Computed values

| Crystal | Symmetry | Method | Remark | Formation energy [eV/atom] |
|---|---|---|---|---|
| hexagonal NaBeSb | No. 187 | PET-OMAD-S (machine-learned potential) | - | -0.2 |
| Cd2SiGeP4 | I-4 | RPA@r2SCAN | - | -0.2 |
| orthorhombic PtPd2Cu | No. 65 | PBEsol | - | -0.1 |
| orthorhombic ordered HfBr2.5Cl0.5 | No. 38 | HSE06+D3(BJ) | - | -1.7 |
| ScPd2ZnGa2 | P-3m1 | N12 | doubtful: it includes the strain energy of another functional's geometry | -0.7 |
| Y3PtZn3Si2 | P-62m | r2SCAN+rVV10 | doubtful: it includes the strain energy of another functional's geometry | -0.8 |
| monoclinic ordered Mg2Zn0.5Cd0.5As2 | No. 8 | PBEsol | - | -0.4 |
| orthorhombic Mo3Rh | No. 71 | SG4 | - | 0.1 |